Simulation summary

DFT (r2SCAN) predicts that La diffusion by exchange with a vacancy in WC in #187 (W-site substitutional–vacancy pair, vacancy also on the W site) has a QB(La, TS) from Bader charge analysis of 1.30 e, a magnetic moment of La at the transition state of 0 μB, a defect relaxation volume in the saddle-point configuration of 11.2 Å³, a closest La-C contact in the saddle-point configuration of 2.30 Å and a closest La-W contact in the saddle-point configuration of 2.88 Å.